DFT results

Formula	Space group	Functional	Complexity factor with 10²⁰ holes per cm³ at 300 K
tetragonal Cu2HgSnTe4	I-4, #82	Boltzmann transport at a constant relaxation time (r2SCAN's bands fitted to HSE06's, with spin-orbit coupling)	1.6